Calculated properties

Crystal, System, Functional, Remark, Ti segregation energy relative to the film centre (negative if favourable) [eV per Ti]
Pca2_1 Hf0.5Zr0.5O2 (001) slab in vacuum (6 cation layers), "polar axis c, Hf and Zr in alternate planes, 1×2 cell, with 2 × (OH⁻ added on the positive face and H⁺ added on the negative face), doped with 1 Ti for Hf per 53 Å² cell, dopants in the outermost cation layer at the polarization's negative face", PBEsol on r²SCAN+rVV10 geometries, the same calculation in r2SCAN+rVV10 missed its lab check, -0.625
Pca2_1 ZrO2 (001) slab in vacuum (6 cation layers), "polar axis ∥ c, per 1×2 cell (53 Å²): 2 adsorbed OH⁻ (+P face), 2 adsorbed H⁺ (−P face), 1 Ti_Zr (outermost cation layer, +P face)", PBEsol on r²SCAN+rVV10 geometries, the same calculation in r2SCAN+rVV10 missed its lab check, -0.902